DFT results

PdAuAg, (100) slab, about 9 Å thick (on the ordered crystal's own axes)
functional: r2SCAN meta-GGA
calculated band gap: 0.00 eV

Ti<sub>5</sub>Ga<sub>3</sub>(101) (space group I4/mcm), 11.1 Å film
functional: r2SCAN meta-GGA
remark: doubtful
magnetic moment: 0.50 μB/atom

Fe<sub>2</sub>Co<sub>3</sub>Ni<sub>2</sub> (space group C2/m)
functional: DFT (PBEsol)
density of states within about 0.2 eV of the Fermi level: 0.920 states/eV per atom
spin polarisation near the Fermi level: -58.35 %
shear modulus (Hill average): 101.9 GPa
Young's modulus (Hill average): 266.0 GPa
largest spin moment on one atom: 2.571 μB
Poisson's ratio (Hill average): 0.305

ordered GaSe<sub>0.5</sub>S<sub>0.5</sub>, Bi<sub>Se</sub> in a sheet, 1 in 8
functional: DFT-LDA
remark: doubtful
work function: 5.62 eV